Calculated properties

optB88-vdW predicts that ZrW$_2$MoSe$_5$S$_3$ (Pm, no. 6) (remark: doubtful: it includes the strain energy of another functional's geometry) has an alloy formation enthalpy from the Pmm2 parent compounds ZrW$_2$MoS$_8$ and ZrW$_2$MoSe$_8$ of 9.130 meV/atom.